Simulation summary

Within HSE06 (relaxed in HSE06) + transition-state theory with r²SCAN prefactors, a-Ga-Zn-O (Ga:Zn = 5:1) containing an H_i defect (sample #2, 174 atoms) (remark: a learned potential made the glass; the activation energy is too high, to judge by measurements) is found to have a log10 of the defect's diffusivity in cm²/s (charge +1, at 100 °C) of -14.2, a log10 of the defect's diffusivity in cm²/s (charge +1, at 200 °C) of -11.7, a log10 of the defect's diffusivity in cm²/s (charge +1, at 300 °C) of -10.1 and a log10 of the defect's diffusivity in cm²/s (charge +1, at 400 °C) of -9.0.

V_O in a-Ga-Zn-O (Ga:Zn = 1:2) (sample #3, 156 atoms) was studied in HSE06 (relaxed in HSE06) + transition-state theory with r²SCAN prefactors (remark: a learned potential made the glass; not checked against measurements; corrected for the glass's own relaxation), where its log10 of the defect's diffusivity in cm²/s (charge +2, at 100 °C) equals -18.3, its log10 of the defect's diffusivity in cm²/s (charge +2, at 200 °C) equals -14.7, its log10 of the defect's diffusivity in cm²/s (charge +2, at 300 °C) equals -12.3 and its log10 of the defect's diffusivity in cm²/s (charge +2, at 400 °C) equals -10.7.

Within DD-PBE0 + transition-state theory with r²SCAN prefactors, V_O in a-In-Ga-O (In:Ga = 1:1) (sample #4, 180 atoms) (remark: a learned potential made the glass; not checked against measurements; corrected for the glass's own relaxation) is found to have a log10 of the defect's diffusivity in cm²/s (at 100 °C, Fermi level at the conduction band minimum, with trapping at charge 0) of -31.7, a log10 of the defect's diffusivity in cm²/s (at 200 °C, Fermi level at the conduction band minimum, with trapping at charge 0) of -24.8, a log10 of the defect's diffusivity in cm²/s (at 300 °C, Fermi level at the conduction band minimum, with trapping at charge 0) of -20.3 and a log10 of the defect's diffusivity in cm²/s (at 400 °C, Fermi level at the conduction band minimum, with trapping at charge 0) of -17.1.

an O vacancy in amorphous In-Ga-Zn oxide (In:Ga:Zn = 5:1:6) (mean over samples) was studied in HSE06 + transition-state theory with r²SCAN prefactors (remark: a learned potential made the glass; not checked against measurements), where its log10 of the defect's diffusivity in cm²/s (charge +2, at 100 °C) equals -18.1, its log10 of the defect's diffusivity in cm²/s (charge +2, at 200 °C) equals -14.6, its log10 of the defect's diffusivity in cm²/s (charge +2, at 300 °C) equals -12.3 and its log10 of the defect's diffusivity in cm²/s (charge +2, at 400 °C) equals -10.7.

V_O in a-Ga-Zn-O (Ga:Zn = 1:5) (sample-averaged) was studied in HISS + transition-state theory with r²SCAN prefactors (remark: a learned potential made the glass; not checked against measurements), where its log10 of the defect's diffusivity in cm²/s (at 100 °C, Fermi level at the conduction band minimum, with trapping at charge 0) equals -33.1, its log10 of the defect's diffusivity in cm²/s (at 200 °C, Fermi level at the conduction band minimum, with trapping at charge 0) equals -26.3, its log10 of the defect's diffusivity in cm²/s (at 300 °C, Fermi level at the conduction band minimum, with trapping at charge 0) equals -21.8 and its log10 of the defect's diffusivity in cm²/s (at 400 °C, Fermi level at the conduction band minimum, with trapping at charge 0) equals -18.6.

an O vacancy in amorphous Ga2O3 (mean over samples) was studied in HSE06 + transition-state theory with r²SCAN prefactors (remark: a learned potential made the glass; not checked against measurements), where its log10 of the defect's diffusivity in cm²/s (at 100 °C, Fermi level at the conduction band minimum, with trapping at charge 0) equals -32.5, its log10 of the defect's diffusivity in cm²/s (at 200 °C, Fermi level at the conduction band minimum, with trapping at charge 0) equals -25.8, its log10 of the defect's diffusivity in cm²/s (at 300 °C, Fermi level at the conduction band minimum, with trapping at charge 0) equals -21.4 and its log10 of the defect's diffusivity in cm²/s (at 400 °C, Fermi level at the conduction band minimum, with trapping at charge 0) equals -18.3.

Within HSE06 + transition-state theory with r²SCAN prefactors, an O vacancy in amorphous InGaZnO4 of low density (5.53 g/cm³) (168-atom sample no. 7) (remark: a learned potential made the glass; not checked against measurements) is found to have a log10 of the defect's diffusivity in cm²/s (charge +2, at 100 °C) of -23.6, a log10 of the defect's diffusivity in cm²/s (charge +2, at 200 °C) of -18.7, a log10 of the defect's diffusivity in cm²/s (charge +2, at 300 °C) of -15.6 and a log10 of the defect's diffusivity in cm²/s (charge +2, at 400 °C) of -13.4.

Within HSE06 (relaxed in HSE06) + transition-state theory with r²SCAN prefactors, V_O in a-In-Zn-O (In:Zn = 2:1) (sample #2, 168 atoms) (remark: a learned potential made the glass; not checked against measurements) is found to have a log10 of the defect's diffusivity in cm²/s (charge +2, at 100 °C) of -15.1, a log10 of the defect's diffusivity in cm²/s (charge +2, at 200 °C) of -12.1, a log10 of the defect's diffusivity in cm²/s (charge +2, at 300 °C) of -10.2 and a log10 of the defect's diffusivity in cm²/s (charge +2, at 400 °C) of -8.9.

Within HSE06 + transition-state theory with r²SCAN prefactors, V_O in a-In-Ga-O (In:Ga = 1:2) (sample-averaged) (remark: a learned potential made the glass; not checked against measurements) is found to have a log10 of the defect's diffusivity in cm²/s (at 100 °C, Fermi level at the conduction band minimum, with trapping at charge 0) of -21.0, a log10 of the defect's diffusivity in cm²/s (at 200 °C, Fermi level at the conduction band minimum, with trapping at charge 0) of -16.8, a log10 of the defect's diffusivity in cm²/s (at 300 °C, Fermi level at the conduction band minimum, with trapping at charge 0) of -14.0 and a log10 of the defect's diffusivity in cm²/s (at 400 °C, Fermi level at the conduction band minimum, with trapping at charge 0) of -12.1.

Within DD-PBE0 + transition-state theory with r²SCAN prefactors, a-In-Zn-O (In:Zn = 1:2) containing an H_i defect (sample #3, 156 atoms) (remark: a learned potential made the glass; the activation energy is too high, to judge by measurements) is found to have a log10 of the defect's diffusivity in cm²/s (charge +1, at 100 °C) of -20.2, a log10 of the defect's diffusivity in cm²/s (charge +1, at 200 °C) of -16.0, a log10 of the defect's diffusivity in cm²/s (charge +1, at 300 °C) of -13.2 and a log10 of the defect's diffusivity in cm²/s (charge +1, at 400 °C) of -11.3.

Within r²SCAN + transition-state theory, H at an interstitial site in amorphous In-Ga-Zn oxide (In:Ga:Zn = 1:1:4 at. ratio) (sample #4, 156 atoms) (remark: a learned potential made the glass; the activation energy is too high, to judge by measurements) is found to have a log10 of the defect's diffusivity in cm²/s (charge +1, at 100 °C) of -13.6, a log10 of the defect's diffusivity in cm²/s (charge +1, at 200 °C) of -11.2, a log10 of the defect's diffusivity in cm²/s (charge +1, at 300 °C) of -9.6 and a log10 of the defect's diffusivity in cm²/s (charge +1, at 400 °C) of -8.5.

V_O defect in amorphous In-Ga-Zn oxide, In/Ga/Zn = 1/2/1 (sample #2, 171 atoms) was studied in HSE06 + transition-state theory with r²SCAN prefactors (remark: a learned potential made the glass; not checked against measurements; corrected for the glass's own relaxation), where its log10 of the defect's diffusivity in cm²/s (charge +2, at 100 °C) equals -18.8, its log10 of the defect's diffusivity in cm²/s (charge +2, at 200 °C) equals -15.3, its log10 of the defect's diffusivity in cm²/s (charge +2, at 300 °C) equals -13.2 and its log10 of the defect's diffusivity in cm²/s (charge +2, at 400 °C) equals -11.7.